[r2SCAN meta-GGA] an O vacancy with added H near the interface of orthorhombic Hf0.5Zr0.5O2(100) on amorphous SiO2, 1.9 Å into the amorphous SiO2 from interface 1 (remark: one site in one model; the passivant doesn't stay bonded at the defect; not checked against measurements): energy gain on capture of a free H atom (positive if bound) without change of the charge state +1 = 5.18 eV, binding energy (positive if bound) relative to a free H atom (Fermi level at mid-gap of orthorhombic Hf0.5Zr0.5O2) = 3.29 eV
[HSE06 hybrid DFT] near-interface N–H complex (N on the Si site) in HfO₂/Si(001), 8.2 Å from the bottom HfO₂/Si(001) interface (interface 2), on the Si side (remark: one site in one model; the passivant doesn't stay bonded at the defect; not checked against measurements): energy gain on capture of a free H atom (positive if bound) without change of the charge state 0 = 2.90 eV, dissociation energy to release a free H atom with the Fermi level at the VBM of Si (positive if bound) = 2.52 eV, binding energy relative to an isolated H atom with the Fermi level at Si midgap (positive = bound) = 2.90 eV, hydrogen binding energy referenced to the free atom for a Fermi level at the silicon conduction band edge (positive when bound) = 2.72 eV
[HSE06 hybrid DFT] an O vacancy with added H near the interface of amorphous La2O3 on amorphous SiO2, 1.8 Å into the amorphous La2O3 from interface 1 (remark: one site in one model; a lower electronic state wasn't relaxed; not checked against measurements): Eb(H) at EF = EC of a-La₂O₃ (vs. free H atom, Eb > 0 means bound) = 3.90 eV
[HSE06 hybrid DFT] near-interface N_O plus H in an a-Al₂O₃/a-InGaZnO₄ stack, 6.6 Å deep in a-InGaZnO₄, measured from interface 2 (remark: one site in one model; includes a wider rearrangement of the stack; an unsure charge correction; the passivant doesn't stay bonded at the defect; not checked against measurements): energy gain on capture of a free H atom (positive if bound) without change of the charge state +5 = 1.88 eV, energy gain on capture of a free H atom (positive if bound) without change of the charge state +4 = 2.89 eV, energy gain on capture of a free H atom (positive if bound) without change of the charge state +3 = 3.22 eV
[HSE06 hybrid DFT] near-interface W_Ga plus H in an a-HfO₂/a-InGaZnO₄ stack, 1.4 Å deep in a-InGaZnO₄, measured from interface 1 (remark: one site in one model; includes a wider rearrangement of the stack; an unsure charge correction; not checked against measurements): binding energy with respect to atomic H (positive = exothermic binding) at EF = EV of amorphous InGaZnO₄ = 5.61 eV, binding energy Eb referenced to an isolated H atom, positive for a bound state, for the Fermi level at the middle of the amorphous InGaZnO₄ band gap = 4.30 eV, Eb(H) at EF = EC of a-InGaZnO₄ (vs. free H atom, Eb > 0 means bound) = 2.99 eV
[r2SCAN meta-GGA] Mg on Ga's site with added H near the interface of pseudomorphic Al0.25Ga0.75N on GaN(0001), 4.0 Å into the Al0.25Ga0.75N from interface 1, the Ga face, (0001), of GaN against Al0.25Ga0.75N (remark: one site in one model; not checked against measurements): binding energy of H in the p-type limit (EF at the GaN VBM, free-atom reference, positive if bound) = 3.39 eV, E_bind(H) (isolated-atom reference, exothermic positive, EF at midgap of GaN) = 2.21 eV, hydrogen binding energy referenced to the isolated atom in the n-type limit (Fermi energy at the CBM of GaN, positive if favorable) = 1.03 eV
[HISS] a Ga vacancy with added H near the interface of Al2O3 on GaN(0001), 3.4 Å into the GaN from interface 1, the Ga face, (0001), of GaN against Al2O3 (remark: one site in one model; not checked against measurements): energy gain on capture of a free H atom (positive if bound) without change of the charge state 0 = 4.93 eV, energy gain on capture of a free H atom (positive if bound) without change of the charge state -1 = 5.18 eV, energy gain on capture of a free H atom (positive if bound) without change of the charge state -2 = 5.11 eV, hydrogen binding energy referenced to the isolated atom in the n-type limit (Fermi energy at the CBM of GaN, positive if favorable) = 3.12 eV
[HISS] dangling bond on twofold Hf-coordinated O with H added near the interface between amorphous HfO₂ and a WS₂ monolayer, 1.2 Å deep in a-HfO₂, measured from interface 2 (remark: one site in one model; a lower structure may be missing; not checked against measurements): energy gain on capture of a free H atom (positive if bound) without change of the charge state 0 = 5.23 eV, energy released on binding a free H atom, Fermi level at the middle of the monolayer WS₂ band gap = 3.98 eV, Eb relative to an isolated H atom (positive if bound), EF at the conduction-band minimum of monolayer WS₂ = 2.90 eV
[HISS] C on Ga's site with added H near the interface of Si3N4 on the polar faces of GaN, 0.5 Å inside GaN from interface 1, Si₃N₄/GaN on the (0001) Ga face (remark: one site in one model; includes a wider rearrangement of the stack; not checked against measurements): energy gain on capture of a free H atom (positive if bound) without change of the charge state +1 = 3.19 eV, energy gain on capture of a free H atom (positive if bound) without change of the charge state 0 = 3.90 eV, energy gain on capture of a free H atom (positive if bound) without change of the charge state -1 = 3.15 eV, energy gain on capture of a free H atom (positive if bound) without change of the charge state -2 = 3.51 eV, hydrogen binding energy referenced to the isolated atom in the n-type limit (Fermi energy at the CBM of GaN, positive if favorable) = 3.19 eV
[r2SCAN meta-GGA] regular Ge-Ge bond + H near the GeO₂/Ge(001) interface (model 2), at a depth of 0.0 Å in the Ge from interface 1 (remark: one site in one model; not checked against measurements): energy gain on capture of a free H atom (positive if bound) without change of the charge state 0 = 1.10 eV
[HSE06 hybrid DFT] oxygen vacancy with an added hydrogen atom near the interface of monoclinic HfO₂(001) deposited on amorphous SiO₂, distance to interface 1 = 0.2 Å, in m-HfO₂ (remark: one site in one model; the defect moves or rebonds away from this site; includes a wider rearrangement of the stack; its depth differs with its charge; not checked against measurements): energy gain on capture of a free H atom (positive if bound) without change of the charge state +1 = 4.41 eV, energy gain on capture of a free H atom (positive if bound) without change of the charge state 0 = 1.87 eV
[HISS] N on O's site with added H near the interface of amorphous Al2O3 on β-Ga2O3(-201), 3.3 Å on the β-Ga₂O₃ side of interface 1 (remark: one site in one model; not checked against measurements): energy gain on capture of a free H atom (positive if bound) without change of the charge state +2 = 3.61 eV, energy gain on capture of a free H atom (positive if bound) without change of the charge state 0 = 4.53 eV, binding energy (positive if bound) relative to a free H atom (Fermi level at mid-gap of β-Ga2O3) = 4.53 eV, binding energy (positive if bound) relative to a free H atom (Fermi level at the CBM of β-Ga2O3) = 2.77 eV
[HSE06 hybrid DFT] O vacancy with added H near the interface of Al₂O₃ on the (0001) face of 4H-SiC, 0.8 Å into a-Al₂O₃ from interface 1, Al₂O₃/4H-SiC(0001) (Si face) (remark: one site in one model; includes a wider rearrangement of the stack; not checked against measurements): energy gain on capture of a free H atom (positive if bound) without change of the charge state 0 = 1.51 eV, energy gain on capture of a free H atom (positive if bound) without change of the charge state -1 = 3.87 eV, H binding energy relative to the gas-phase atom (positive when bound, EF midway between the VBM and CBM of 4H-SiC) = 3.31 eV, hydrogen binding energy referenced to the isolated atom in the n-type limit (Fermi energy at the CBM of 4H-SiC, positive if favorable) = 2.38 eV
[HSE06+D3(BJ)] O dangling bond (backed by one Hf) with added H near the interface of amorphous HfO2 on monolayer WSe2, 1.3 Å deep in a-HfO₂, measured from interface 1 (remark: one site in one model; includes a wider rearrangement of the stack; the defect moves or rebonds away from this site; a lower structure may be missing; not checked against measurements): ΔEb (positive if bound) vs. a free H atom, EF = Ev of monolayer WSe₂ = 5.07 eV
[HISS] Ga vacancy with added H near the interface of amorphous SiO2 on β-Ga2O3(-201), 2.5 Å on the β-Ga₂O₃ side of interface 1 (remark: one site in one model; not checked against measurements): energy gain on capture of a free H atom (positive if bound) without change of the charge state -1 = 4.32 eV, energy gain on capture of a free H atom (positive if bound) without change of the charge state -2 = 5.28 eV, binding energy (positive if bound) relative to a free H atom (Fermi level at the CBM of β-Ga2O3) = 3.19 eV
[r2SCAN meta-GGA] missing O atom with H added, near the boundary of amorphous Al₂O₃ on amorphous SiO₂, 1.7 Å deep in a-SiO₂, measured from interface 1 (remark: one site in one model; the passivant doesn't stay bonded at the defect; not checked against measurements): binding energy with respect to atomic H (positive = exothermic binding) at EF = EV of amorphous Al₂O₃ = 3.90 eV
[HSE06 hybrid DFT] an O vacancy with added H near the interface of Al2O3 on In-terminated InP(001), 0.1 Å into the amorphous Al2O3 from interface 1, the upper cation-terminated (001) face of InP against Al2O3 (remark: one site in one model; includes a wider rearrangement of the stack; a lower structure may be missing; the passivant doesn't stay bonded at the defect; a nearby site is lower; a lower state of another sort isn't counted; not checked against measurements): binding energy of H in the p-type limit (EF at the InP VBM, free-atom reference, positive if bound) = 4.85 eV
[r2SCAN meta-GGA] B on Si's site with added H near the interface of pseudomorphic Si0.75Ge0.25 on Si(001), 0.7 Å into the Si0.75Ge0.25 from interface 1 (remark: one site in one model; the passivant doesn't stay bonded at the defect; not checked against measurements): energy gain on capture of a free H atom (positive if bound) without change of the charge state -1 = 0.46 eV
[HSE06 hybrid DFT] near-interface N_O plus H in an a-SiO₂/a-InGaZnO₄ stack, 1.3 Å deep in a-InGaZnO₄, measured from interface 1 (remark: one site in one model; includes a wider rearrangement of the stack; an unsure charge correction; the passivant doesn't stay bonded at the defect; not checked against measurements): energy gain on capture of a free H atom (positive if bound) without change of the charge state +5 = 3.21 eV, energy gain on capture of a free H atom (positive if bound) without change of the charge state +4 = 3.11 eV, binding energy with respect to atomic H (positive = exothermic binding) at EF = EV of amorphous InGaZnO₄ = 5.72 eV, binding energy Eb referenced to an isolated H atom, positive for a bound state, for the Fermi level at the middle of the amorphous InGaZnO₄ band gap = 4.41 eV
[r2SCAN meta-GGA] B on C's site with added H near the interface of SiO2 on the polar faces of 4H-SiC, 3.8 Å into the 4H-SiC from interface 1, the Si face, (0001), of 4H-SiC against SiO2 (remark: one site in one model; the passivant doesn't stay bonded at the defect; not checked against measurements): hydrogen binding energy referenced to the isolated atom in the n-type limit (Fermi energy at the CBM of 4H-SiC, positive if favorable) = 0.75 eV
[r2SCAN meta-GGA] near-interface P–H complex (P on the Si site) in Si₄O₅N₂/Si(001), at a depth of 7.7 Å in the Si from interface 1 (remark: one site in one model; its depth differs with its charge; not checked against measurements): energy gain on capture of a free H atom (positive if bound) without change of the charge state +1 = 0.87 eV, dissociation energy to release a free H atom with the Fermi level at the VBM of Si (positive if bound) = 1.03 eV
[HISS] N on O's site with added H near the interface of amorphous HfO2 on amorphous In2O3, 2.3 Å into the amorphous In2O3 from interface 1 (remark: one site in one model; includes a wider rearrangement of the stack; not checked against measurements): energy gain on capture of a free H atom (positive if bound) without change of the charge state +2 = 3.35 eV
[HSE06 hybrid DFT] Si dangling bond with N_3 back-bonding and an added H, near the Si₃N₄/Al₀.₂₅Ga₀.₇₅N interface on the polar faces, 1.0 Å inside the a-Si₃N₄ layer, measured from interface 2 with the N-face (000-1) of Al₀.₂₅Ga₀.₇₅N (remark: one site in one model; a lower structure may be missing; not checked against measurements): E_bind(H) (isolated-atom reference, exothermic positive, EF at midgap of Al₀.₂₅Ga₀.₇₅N) = 2.57 eV, hydrogen binding energy referenced to the isolated atom in the n-type limit (Fermi energy at the CBM of Al₀.₂₅Ga₀.₇₅N, positive if favorable) = 3.66 eV
[r2SCAN meta-GGA] O vacancy near the SiO₂-on-Si(001) interface after H addition to the defect, 5.3 Å deep in a-SiO₂, measured from interface 1 (remark: one site in one model; not checked against measurements): energy gain on capture of a free H atom (positive if bound) without change of the charge state +1 = 4.93 eV, energy gain on capture of a free H atom (positive if bound) without change of the charge state 0 = 1.05 eV, dissociation energy to release a free H atom with the Fermi level at the VBM of Si (positive if bound) = 1.71 eV, binding energy relative to an isolated H atom with the Fermi level at Si midgap (positive = bound) = 1.33 eV, hydrogen binding energy referenced to the free atom for a Fermi level at the silicon conduction band edge (positive when bound) = 1.05 eV